Task: estimate the SevenNet-0 (machine-learned potential) result for Zn substituting for Al in fluorite-type Al2Cu (Fm-3m) (1 in 16).
Answer: substitutional energy 0.27 eV

Q: What does PET-MAD-S 1.6 (machine-learned potential) give for Cl substituting for S (next to 3 Nb) in NbMoSSe3 (P3m1) (1 in 6) (remark: doubtful: it includes the strain energy of another functional's geometry)?
A: The substitutional energy is -0.73 eV.

Task: estimate the PET-MAD-S 1.6 (machine-learned potential) result for a gallium-on-germanium substitution (Ga_Ge) in ordered Ge0.5Si0.5O2 (Cmmm) (under +1.6% of biaxial strain in the (001) plane ({001} on the underlying tetragonal axes), 1 in 4).
Answer: substitutional energy 1.26 eV

Q: What does DFT (PBEsol) give for a manganese-on-molybdenum substitution (Mn_Mo) in HfMoN2 (P-6m2) (1 in 9)?
A: The substitutional energy is -0.17 eV.

Task: estimate the LAK result for C substituting for N in TaN (P63/mmc) (1 in 18) (remark: doubtful: it includes the strain energy of another functional's geometry).
Answer: substitutional energy 1.07 eV

Q: What does DFT-LDA give for a tellurium-on-selenium substitution (Te_Se) (next to 3 Mo) in MoWS2Se2 (P3m1) (1 in 8) (remark: doubtful: it includes the strain energy of another functional's geometry)?
A: The substitutional energy is 0.90 eV.

Q: What does r2SCAN meta-GGA give for a nitrogen-on-carbon substitution (N_C) in TiMoC2 (R-3m) (1 in 14)?
A: The substitutional energy is -1.34 eV.

Q: What does PBE+D3(BJ) give for a chlorine-on-sulfur substitution (Cl_S) (next to 3 Mo) in W3MoS2Se6 (P3m1) (1 in 6)?
A: The substitutional energy is 1.17 eV.

Task: estimate the DFT (PBE) result for Pb substituting for Na in NaLiTa2O6 (R3) (1 in 4) (remark: doubtful).
Answer: substitutional energy 3.35 eV

Q: What does PET-OMat-S (machine-learned potential) give for an yttrium-on-magnesium substitution (Y_Mg) (site 2 of 3) in ordered Mg0.375Zn0.625O (Pm) (1 in 6)?
A: The substitutional energy is -0.75 eV.

Q: What does DFT-LDA give for an arsenic-on-antimony substitution (As_Sb) (site 1 of 7) in Ga4Al3Sb7 (Cm) (1 in 21) (remark: doubtful: it includes the strain energy of another functional's geometry)?
A: The substitutional energy is -0.54 eV.

Q: What does DFT (PBEsol) give for a boron-on-carbon substitution (B_C) (site 1 of 2) in SiC (Cmc21) (under +2% of biaxial strain in the (11-20) plane, 1 in 16)?
A: The substitutional energy is 1.86 eV.

Task: estimate the rSCAN result for a cadmium-on-gallium substitution (Cd_Ga) (site 2 of 3) in Ga3AsP2 (P21) (1 in 12) (remark: doubtful: it includes the strain energy of another functional's geometry).
Answer: substitutional energy 1.47 eV

Q: What does DFT (PBE) give for a ruthenium-on-iron substitution (Ru_Fe) in FeNi2 (I4/mmm) (1 in 9)?
A: The substitutional energy is 0.66 eV.

Task: estimate the DFT-LDA result for S substituting for P in zinc-blende BP (F-43m) (1 in 27) (remark: doubtful).
Answer: substitutional energy 1.35 eV

Q: What does DFT (PBEsol) give for Si substituting for B in AlBN2 (Pmc21) (1 in 16)?
A: The substitutional energy is 1.55 eV.

Task: estimate the PBE+D3(BJ) result for a niobium-on-tantalum substitution (Nb_Ta) (8-fold site) in Ta2Se (P4/nmm) (1 in 16).
Answer: substitutional energy -0.25 eV

Q: What does DFT (PBE) give for an antimony-on-titanium substitution (Sb_Ti) in Pb3ZrTi2O9 (Cmm2) (1 in 4) (remark: doubtful)?
A: The substitutional energy is 6.47 eV.

Task: estimate the DFT (PBEsol) result for P substituting for O (site 1 of 2) in GaAlO3 (R32) (1 in 24).
Answer: substitutional energy 8.43 eV

Q: What does PET-OMat-S (machine-learned potential) give for an iron-on-titanium substitution (Fe_Ti) in ordered Hf0.5Ti0.5H2 (R-3m) (1 in 4)?
A: The substitutional energy is 1.97 eV.

Q: What does SevenNet-0 (machine-learned potential) give for W substituting for Ta in C15 TaV2 (Fd-3m) (1 in 8)?
A: The substitutional energy is -0.22 eV.

Task: estimate the DFT (PBE) result for Pb substituting for Sb (next to 2 Se and 4 Te) in a sheet of ScBiSb2Se3Te3 (1 in 4) (remark: doubtful).
Answer: substitutional energy 0.06 eV

Q: What does DFT (PBEsol) give for a carbon-on-nitrogen substitution (C_N) (site 4 of 4) in alpha-Ge3N4 (1 in 16)?
A: The substitutional energy is 3.06 eV.

Task: estimate the r2SCAN meta-GGA result for a barium-on-rubidium substitution (Ba_Rb) in cubic perovskite RbCdF3 (1 in 8) (remark: doubtful).
Answer: substitutional energy -1.10 eV